Calculated properties

Mn1 Sb2 Se4 (space group C2/m) by r²SCAN+rVV10 → exfoliation energy normalised by in-plane area 24.3 meV/Å², exfoliation energy excluding the vdW contribution 8.81 meV/Å²